Simulation summary

HSE06 run on hafnium trisulphide, two-dimensional (2D) nanosheet, +1.6% equibiaxial in-plane strain finished: EA = 4.5 eV
PBE run on Ta3Nb3C2N4 in Pm, -1.5% isotropic strain within the (010) plane finished: longest Ta bond length in the first coordination shell = 2.183 Å, strain component in the direction normal to (010) = 0.680 %
PBEsol run on GaAlBi2 in P3m1, uniaxial [0001] strain of -1.6% finished: avg. transverse strain εT = 0.357 %
LDA run on PtCo3Ge2Si2 in Pm, at a pressure of 6 GPa (remark: doubtful: the average over energy may be far from the value at the Fermi level itself, and can even change the other way) finished: density of states within about 0.2 eV of the Fermi energy = 0.384 states/eV per atom
PBE run on rutile germanium(IV) oxide, uniaxial [001] strain of -1% finished: hole effective mass mh* harmonically averaged over directions = 1.429 m₀, strain energy = 1.172 meV/atom, applied uniaxial stress (σ > 0 for tension) = -3.845 GPa
PBE run on WCrO4 in P-42_1m, +3% isotropic strain within the (110) plane finished: magnetic moment per atom = 0.0 μ_B/atom
PBE run on La2MnVO6 in P4/mmm finished: magnetic moment per atom = 0.5 μ_B/atom
PBE run on hafnium zirconate in R-3m finished: atomic volume = 11 Å^3/atom